Task: estimate the PET-MAD-S 1.6 (machine-learned potential) result for Zn₂TiSnO₆ (R3).
Answer: mixing energy relative to ZnTiO₃ and ZnSnO₃ in the R3c structure 13.13 meV/atom